{"compound": "TiBiO₃", "space_group": "#221", "method": "r²SCAN", "formation enthalpy [eV per atom]": -2.12}
{"compound": "PdFePt2Ni4", "space_group": "Pmmm", "method": "LDA", "magnetization M [μB/atom]": 0.73}
{"compound": "WTiO₄", "space_group": "#65", "system": "(010)-plane biaxial strain: -2%", "method": "PBE", "remark": "doubtful", "strain energy per atom [meV atom⁻¹]": 17.80}
{"compound": "LuYO3", "space_group": "P3m1", "method": "PBEsol", "remark": "without LO-TO splitting", "maximum zone-center phonon frequency (no LO-TO splitting) [cm-1]": 524}
{"compound": "lutetium pyrogermanate", "space_group": "#227", "system": "fixed Lu₂Zr₂O₇ cell", "method": "PBE0", "calculated Eg (direct) [eV]": 4.164}
{"compound": "CZTSe", "space_group": "#25", "method": "r²SCAN", "density [g/cc]": 5.609, "average nearest-neighbor distance ⟨dNN⟩ [angstrom]": 2.425, "measured": "Cu2ZnSnSe4 (tetragonal, I-4): density = 5.671 g/cm³ (single crystal, grown by Bridgman method, X-ray density)"}
{"compound": "ScNi₂", "space_group": "#227", "system": "biaxially strained by +1% in the (001) plane, cell otherwise fixed", "method": "PBEsol", "D(E) averaged from about 0.2 eV below to about 0.2 eV above EF [states/eV per atom]": 0.736, "strain energy per atom [meV atom⁻¹]": 2.600, "mean in-plane stress σ∥ (positive = tensile) [GPa]": 3.294}
{"compound": "Ga2AlP3", "space_group": "I-4m2", "system": "+1% uniaxial strain along [100]", "method": "PBEsol", "strain energy per atom [meV atom⁻¹]": 0.778, "uniaxial tensile stress (negative in compression) [GPa]": 1.310}
{"compound": "WVO4", "space_group": "Pmn21", "method": "PBE", "D(E) averaged from about 0.4 eV below to about 0.4 eV above EF [states/eV per atom]": 0.440, "near-EF spin polarization [%]": 37.20, "largest atomic spin magnetic moment [Bohr magnetons]": 1.540}
{"compound": "ordered LiTa₀.₅Nb₀.₅O₃", "space_group": "#38", "method": "PBE", "lattice parameter a [angstrom]": 5.674, "unit-cell edge length b [angstrom]": 6.635, "unit cell dimension c [angstrom]": 7.633, "density [g/cc]": 4.435, "average nearest-neighbor distance ⟨dNN⟩ [angstrom]": 1.912, "minimum distance from Li to its nearest neighbors [angstrom]": 1.989}
{"compound": "cubic strontium stannate", "method": "PBEsol", "mean high-frequency relative permittivity": 4.522, "direction-averaged n(0)": 2.126, "Δn (ne − no)": 0.000}
{"compound": "ErFe₄C", "space_group": "#191", "method": "PBE", "formation enthalpy [eV per atom]": -0.13}